Simulation summary

formula	system	method	remark	result
clean (010) face of orthorhombic NiSi (Pnma, shortest axis b)	C atom (bonded to 2 H, C and Al, and to Ni of the surface) of intact adsorbed AlEt3, at a coverage of 0.89/nm²	PBEsol ΔSCF on r2SCAN+rVV10 geometries	its lab check passed, but had no case like this; the thin slab distorts; the surface is metastable, as it has a lower form; at best metastable, as a reacted form is lower	C 1s XPS peak position on a Fermi-referenced binding-energy scale calibrated with one measured line 283.81 eV
α-cristobalite SiO2(101) with 4.9 single silanols per nm²	C atom (in C6H16HfN2; bonded to 2 H, N and C; one of 2 alike) of the adsorbed product of the step O-H* + O-Hf(NEtMe)3* → (O)2Hf(NEtMe)2* + HNEtMe (earlier: Hf(NEtMe)4 binds at O-H and loses NEtMe as HNEtMe), coverage 0.61 per nm²	r2SCAN ΔSCF on r2SCAN+rVV10 geometries	its lab check passed, but had no case like this; the product may have lower forms	C 1s binding energy (referenced to the vacuum level of the adsorbate-free surface, calibrated to one measured line) 291.16 eV